Computed values

* added Re atom in a-Ta$_{50}$Si$_{20}$N$_{30}$, relaxed from the largest voids, mean over sites: r²SCAN (remark: a learned potential made the glass) Bader charge of Re at rest -0.59 e, QTAIM atomic volume of Re at the equilibrium position 18.6 Å³, μ(Re) at the equilibrium site 0 Bohr magnetons, distance from Re to its nearest neighbor at rest 2.17 Å
* Mo$_{3}$Al (Pm-3n, cubic), vacancy-mediated migration of rhenium, on Mo's site, paired with a vacancy of Mo: r²SCAN net Bader charge of the Re atom in the transition state -1.48 e, μ(Re) at the transition state 0 Bohr magnetons, V$_{rel}$ (saddle point) -1.3 Å³, d$_{min}$(Re-Mo) at the TS 2.45 Å, d$_{min}$(Re-Al) at the TS 2.69 Å